First-principles data

r²SCAN+rVV10 with HSE06 band edges predicts that the rutile-type TiO2(101)–In(101) interface has a φBn of 0.334 eV.
r²SCAN+rVV10 with HSE06 band edges gives the antifluorite Rh2P(111)/M-GdNbO4(110) interface, coincidence cell 3 (remark: this method failed a lab check: a barrier's change between two metals on one substrate; 4f levels left out) a φBn of 2.27 eV and a φBp of 2.92 eV.
r²SCAN with HSE06 band edges gives NbSi2/InAs(110) (remark: this method failed a lab check: a barrier's change between two contacts on one III–V crystal; this method failed a lab check: a barrier's change between two nitrides or other such compounds on Si or Ge) a φBn of -0.425 eV and a φBp of 0.674 eV.
r²SCAN+rVV10 with HSE06 band edges predicts that the face-centered cubic Al(111)/hexagonal SrCuAs(11-20) interface, coincidence cell 4 (remark: this method failed a lab check: a barrier's change between two metals on one substrate) has a φBn of 0.423 eV and a φBp of 0.102 eV.
r²SCAN+rVV10 with HSE06 band edges gives the trigonal Co2AlSi2(0001)/hexagonal InGaO3(0001) interface (remark: this method failed a lab check: a barrier's change between two metals on one substrate) a φBn of 0.0769 eV and a φBp of 3.22 eV.
r²SCAN+rVV10 with HSE06 band edges predicts that the face-centered cubic Au(111)/rhombohedral RbErO2(0001) interface (remark: this method failed a lab check: a barrier's change between two metals on one substrate; 4f levels left out) has a φBn of 4.36 eV and a φBp of 0.728 eV.
r²SCAN+rVV10 with HSE06 band edges predicts that the Pt(111)/1L-ZrSe3 contact (remark: the sheet didn't stay whole; this method failed a lab check: a barrier's change between two contacts, against spectra) has a φBn of 0.337 eV and a φBp of 0.887 eV.
r²SCAN+rVV10 with HSE06 band edges gives I4/mmm Pt2Si(100) on I-42m Cu2CdGeTe4(001) (remark: this method failed a lab check: a barrier's change between two metals on one substrate) a φBn of 0.305 eV and a φBp of 0.220 eV.